Calculated properties

* VMoN₂ (P6₃/mmc), biaxial ε∥ = -1.6%, (0001) plane: DFT-PBE lattice constant a 2.750 Å, c-axis lattice parameter 11.12 Å, density ρ 7.974 g/cm³, mean nearest-neighbor separation 2.081 Å, shortest V nearest-neighbour distance 2.049 Å, d_max from V to its first coordination shell 2.049 Å